Simulation summary

| Formula | Case | Method | Remark | Result |
|---|---|---|---|---|
| V_O with NH added, near the amorphous Al₂O₃/amorphous InGaZnO₄ interface | 0.2 Å deep in a-InGaZnO₄, measured from interface 1 | r²SCAN | one site in one model; not checked against measurements | NH binding energy (positive = bound) vs. the free radical, charge state +1 before and after 3.50 eV; NH binding energy (positive = bound) vs. the free radical, charge state 0 before and after 4.50 eV |
| V_O with NH added, near the amorphous Al₂O₃/amorphous InGaZn₄O₇ interface | 0.2 Å deep in a-Al₂O₃, measured from interface 1 | r²SCAN | one site in one model; not checked against measurements | NH binding energy (positive = bound) vs. the free radical, charge state 0 before and after 5.23 eV |
| V_O with NH added, near the amorphous HfO₂/amorphous In₂O₃ interface | 2.0 Å deep in a-HfO₂, measured from interface 1 | HSE | one site in one model; not checked against measurements | NH binding energy (positive = bound) vs. the free radical, charge state 0 before and after 5.06 eV |
| V_O with NH added, near the amorphous SiO₂/amorphous InGaZnO₄ interface | 0.8 Å deep in a-InGaZnO₄, measured from interface 1 | HSE | one site in one model; not checked against measurements | NH binding energy (positive = bound) vs. the free radical, charge state +1 before and after 4.54 eV; NH binding energy (positive = bound) vs. the free radical, charge state 0 before and after 6.16 eV |
| V_O with NH added, near the amorphous HfO₂/amorphous InGa₃Zn₂O₈ interface | 0.7 Å deep in a-InGa₃Zn₂O₈, measured from interface 1 | HSE | one site in one model; a nearby site is lower; a lower state of another sort isn't counted; a lower structure may be missing; includes a wider rearrangement of the stack; not checked against measurements | NH binding energy (positive = bound) vs. the free radical, charge state +2 before and after 2.00 eV |
| V_O with NH added, near the amorphous HfO₂/amorphous InGaZn₄O₇ interface | 0.2 Å deep in a-HfO₂, measured from interface 1 | r²SCAN | one site in one model; the defect moves or rebonds away from this site; a lower structure may be missing; not checked against measurements | binding energy with respect to the gas-phase NH radical (positive when bound) for EF at the conduction band edge of amorphous InGaZn₄O₇ 1.79 eV |
| V_O with NH added, near the amorphous Al₂O₃/amorphous InGa₃Zn₂O₈ interface | 0.3 Å deep in a-InGa₃Zn₂O₈, measured from interface 1 | HSE | one site in one model; includes a wider rearrangement of the stack; a lower structure may be missing; the passivant doesn't stay bonded at the defect; not checked against measurements | NH binding energy (positive = bound) vs. the free radical, charge state +2 before and after 0.28 eV; Eb vs. free NH radical (EF = E_VBM of a-InGa₃Zn₂O₈, positive if bound) 0.28 eV |